First-principles data

| crystal | space group | case | expt. | method | remark | work function [eV] |
|---|---|---|---|---|---|---|
| Ti<sub>2</sub>TaFe | No. 123 | (110)-oriented surface, 10.5 Å thick film | - | BEEF-vdW | - | 4.44 |
| HfTa4Nb5 | P4/mmm | (101) surface, 9.7 Å film | - | r²SCAN+D3(BJ)-ATM+SOC | - | 3.71 |
| MgHfZrAg | - | (110) slab, thickness ~9 Å, Zn replacing the outermost Ag atoms | - | hybrid DFT (HSE06) | - | 3.76 |
| ScTiSi | No. 129 | (001)-oriented surface, 7.2 Å thick film | - | r²SCAN+rVV10 | - | 3.20 |
| MoAlN<sub>2</sub> | No. 156 | (11-20)-oriented surface, 7.5 Å thick film | - | DFT-PBEsol | - | 3.66 |
| Mg<sub>2</sub>Pd<sub>4</sub>Sn<sub>3</sub> | - | (001) slab, ~9 Å slab cut parallel to {0001} of the hexagonal parent structure, with Pb occupying the outermost Sn sites | - | MVS | - | 4.54 |
| ScAg<sub>8</sub>Zn<sub>2</sub> | - | (110) slab, with a thickness of about 8 Å, orientation given in the ordered crystal's own axes | - | rev-vdW-DF2 | - | 4.57 |
| La<sub>2</sub>AgSn<sub>2</sub> | No. 127 | (100)-oriented surface, 7.6 Å thick film | - | rMS-RPBEl | - | 2.53 |
| IrAl<sub>2</sub> | No. 189 | (10-10)-oriented surface, 12.3 Å thick film | - | DFT (r2SCAN) | - | 4.71 |
| GdB2 | P6/mmm | (11-20) surface, 4.9 Å film | - | hybrid DFT (HSE06) | - | 2.98 |
| Hf<sub>2</sub>TiTe<sub>6</sub> | - | neutral titanium on the tellurium site (Ti<sub>Te</sub>) (next to 3 Hf) in a sheet, simulation box of 27 atoms | - | DFT-PBEsol | doubtful | 4.69 |
| TaNbCrRu | - | (110) film, about 11 Å thick | - | SG4 | - | 4.52 |
| Mn<sub>2</sub>TiS<sub>4</sub> | No. 12 | (010)-oriented surface, 8.2 Å thick film | - | DFT (LDA) | - | 4.97 |
| BaGa2Ge2 | P-3m1 | (10-11) surface, 10.0 Å film | - | r²SCAN+rVV10 | doubtful | 3.36 |
| Ni<sub>2</sub>CuAl<sub>4</sub> | No. 160 | (11-20)-oriented surface, 6.9 Å thick film | - | hybrid DFT (HSE06) | - | 4.19 |
| HfIrAl<sub>2</sub> | No. 63 | (010)-oriented surface, 9.6 Å thick film | - | r²SCAN+SOC | - | 3.56 |
| CuInSn2 | P4/mmm | (110) surface, 11.3 Å film | - | r²SCAN+SOC | - | 4.17 |
| Pd<sub>5</sub>Ag<sub>2</sub> | No. 15 | (001)-oriented surface, 10.7 Å thick film | - | rev-vdW-DF2 | - | 4.96 |
| BaCaLa | No. 129 | (100)-oriented surface, 3.9 Å thick film | - | r²SCAN+SOC | doubtful: a label or description may not fit the structure that was computed | 2.46 |
| C40 TiSi<sub>2</sub> | No. 180 | (0001)-oriented surface, 6.5 Å thick film | TiSi2 (Fddd): work function 4 eV (approximate mid-value of reported values) | DFT (r2SCAN) | - | 3.75 |
| Zr<sub>2</sub>Ta<sub>3</sub>Ge<sub>4</sub> | No. 14 | (010)-oriented surface, 3.5 Å thick film | - | DFT-PBEsol | - | 4.20 |
| MnCoPt<sub>2</sub>Ni<sub>2</sub> | No. 10 | (001)-oriented surface, 19.0 Å thick film | - | DFT (LDA) | - | 5.39 |
| rubidium palladium platinum oxide (Rb2PdPtO4) | Amm2, #38 | (010) slab, thickness t = 12.1 Å | - | DFT-PBEsol | - | 3.69 |
| CaNi<sub>2</sub>P<sub>4</sub> | No. 70 | (010)-oriented surface, 11.5 Å thick film | - | DFT (r2SCAN) | - | 3.96 |